First-principles data

r2SCAN run on ordered Si0.5Ge0.5 (P3m1), under uniaxial strain of +1% in the [0001] direction finished: energy relative to the unstrained cell = 1.246 meV/atom, uniaxial stress, positive in tension = 1.717 GPa
PET-OMat-S (machine-learned potential) run on Nd2O2Se (P-3m1), +2% biaxial strain in the (0001) plane, other dimensions held finished: energy relative to the unstrained cell = 10.79 meV/atom, mean in-plane stress, positive in tension = 4.134 GPa
LDA run on MoGeSi (I4mm), +0.8% biaxial strain in the (001) plane finished: energy relative to the unstrained cell = 2.379 meV/atom, mean in-plane stress, positive in tension = 3.607 GPa
r2SCAN run on AsPSiZn (R3m), (0001) in-plane biaxial strain of -3% (remark: doubtful: it includes the strain energy of another functional's geometry) finished: energy relative to the unstrained cell = 8.046 meV/atom
MACE-MPA-0 (machine-learned potential) run on Ba2La2MnO6 (I4/mmm), under uniaxial strain of -1.5% in the [110] direction finished: energy relative to the unstrained cell = 1.327 meV/atom, uniaxial stress, positive in tension = -1.624 GPa
MACE-MPA-0 (machine-learned potential) run on NaSn3 (Pm-3m), under uniaxial strain of -2.4% in the [001] direction finished: energy relative to the unstrained cell = 1.412 meV/atom, uniaxial stress, positive in tension = -0.685 GPa
r2SCAN run on wurtzite aluminum antimonide (P6_3mc), (0001) in-plane biaxial strain of +1.6% finished: energy relative to the unstrained cell = 5.880 meV/atom, mean in-plane stress, positive in tension = 1.950 GPa
PBE run on tungsten(VI) oxide (P4/nmm), (110) in-plane biaxial strain of -4.5% finished: energy relative to the unstrained cell = 98.61 meV/atom, mean in-plane stress, positive in tension = -27.89 GPa
LDA run on ordered Ge0.5Si0.5O2 (Cmmm), applied [010]–[100] shear of +1.5% finished: energy relative to the unstrained cell = 0.480 meV/atom, shear stress = 1.213 GPa
PET-OMAD-S (machine-learned potential) run on RuO2 (P42/mnm), +1% biaxial strain in the (001) plane finished: energy relative to the unstrained cell = 2.507 meV/atom, mean in-plane stress, positive in tension = 3.875 GPa
MACE-MPA-0 (machine-learned potential) run on Co6Ga2Mn3Si (I4/mmm), (001) in-plane biaxial strain of +0.5% finished: energy relative to the unstrained cell = 0.382 meV/atom, mean in-plane stress, positive in tension = 1.056 GPa
MACE-MPA-0 (machine-learned potential) run on AgMn3Ni2P3 (Amm2), (001) in-plane biaxial strain of +1.6% finished: energy relative to the unstrained cell = 3.340 meV/atom, mean in-plane stress, positive in tension = 2.559 GPa